Mg3HfZr5 intermetallic [Cm]; DFT (LDA); density of states within about 0.4 eV of the Fermi level 0.887 states/eV per atom
PbS [R-3m], on the lattice of HgS; r²SCAN+rVV10; density of states within about 0.4 eV of the Fermi level 0.033 states/eV per atom; highest zone-centre vibration of the computed cell 261.5 cm⁻¹
SrMg [Pmma]; AM05; density of states within about 0.4 eV of the Fermi level 0.892 states/eV per atom
SrCaRu2SiGe [P4mm]; rev-vdW-DF2; density of states within about 0.4 eV of the Fermi level 0.460 states/eV per atom; energy of mixing from SrCaRu2Ge2 and SrCaRu2Si2 in the P4mm structure -4.742 meV/atom
BaSr3Ni4Si4 [I4mm], +1.5% biaxial strain in the (100) plane; HSEsol; density of states within about 0.4 eV of the Fermi level 0.514 states/eV per atom; energy relative to the unstrained cell 2.362 meV/atom; mean in-plane stress, positive in tension 1.011 GPa
Sn2GeSi9 [P3m1]; r²SCAN-L; density of states within about 0.4 eV of the Fermi level 0.109 states/eV per atom
Mg3Al intermetallic [Fmmm]; PBEsol+SOC; density of states within about 0.4 eV of the Fermi level 0.422 states/eV per atom
Al4Sb3N [Cm]; DFT (LDA); density of states within about 0.4 eV of the Fermi level 0.234 states/eV per atom
Sr2Ni2In5Sn intermetallic [C2]; r²SCAN+rVV10; density of states within about 0.4 eV of the Fermi level 0.477 states/eV per atom
ZrTe2Cl2 [C2/m]; vdW-DF3-opt1; density of states within about 0.4 eV of the Fermi level 0.204 states/eV per atom
NiPt5Cu4Ga2 intermetallic [C2/m], under 4 GPa; SOGGA; density of states within about 0.4 eV of the Fermi level 0.441 states/eV per atom
Ba2Cu [C2/m]; DFT (PBEsol); density of states within about 0.4 eV of the Fermi level 0.930 states/eV per atom
ordered ZrSi0.5Ge0.5 [Pmn21]; r²SCAN+SOC; density of states within about 0.4 eV of the Fermi level 0.283 states/eV per atom
NbCr2C2N [Amm2]; DFT (r2SCAN); density of states within about 0.4 eV of the Fermi level 0.339 states/eV per atom
Sr2Au3Si [Pmm2]; DFT (r2SCAN); density of states within about 0.4 eV of the Fermi level 0.441 states/eV per atom; highest zone-centre vibration of the computed cell 325.4 cm⁻¹
ScPdCu4 [F-43m]; AM05; density of states within about 0.4 eV of the Fermi level 0.536 states/eV per atom
TaRh3 intermetallic [R-3m]; DFT (LDA); density of states within about 0.4 eV of the Fermi level 0.609 states/eV per atom
HfTi5N6 (hafnium titanium nitride) [P4/mmm]; vdW-DF3-opt1; density of states within about 0.4 eV of the Fermi level 0.393 states/eV per atom
LaLuAg2Cu2Zn6 [Imm2]; rev-vdW-DF2; density of states within about 0.4 eV of the Fermi level 0.455 states/eV per atom
Ru2NiAl2 intermetallic [I4mm]; HISS; density of states within about 0.4 eV of the Fermi level 0.568 states/eV per atom
Ca2IrPtZn intermetallic [Cm]; DFT (r2SCAN); density of states within about 0.4 eV of the Fermi level 0.337 states/eV per atom; highest zone-centre vibration of the computed cell 235.7 cm⁻¹
Hf3ScTi4As4 [I4mm]; DFT (LDA); density of states within about 0.4 eV of the Fermi level 0.567 states/eV per atom
ordered Ba0.5Ca0.5Pd2Zn2 [Cmmm]; WC; density of states within about 0.4 eV of the Fermi level 0.381 states/eV per atom
Sc2Au2CuAg [I4/mmm]; HISS; density of states within about 0.4 eV of the Fermi level 0.270 states/eV per atom; energy of mixing from ScAuAg and ScAuCu in the P4/mmm structure 12.26 meV/atom